Simulation summary

With PET-MAD-S 1.6 (machine-learned potential), we obtain for W5Nb3 in P-4m2 (remark: without LO-TO splitting) a top optical phonon of 267 cm⁻¹.